First-principles data

| compound | symmetry | system | functional | remark | electron effective mass m* [mₑ] |
|---|---|---|---|---|---|
| bismuth oxide (Bi2O3) | P-421c, tetragonal | (001) in-plane biaxial strain of +1% | WC | - | 0.45 |
| wolframite-type scandium tantalate | - | uniaxially strained by +1.2% along [010] | vdW-DF-C09 | doubtful | 3.25 |
| YScIn2N4 | R3m, rhombohedral | - | DFT (PBEsol) | - | 0.38 |
| NOBrF4 | I4cm, tetragonal | at 1 gigapascals | AK13 | doubtful | 3.25 |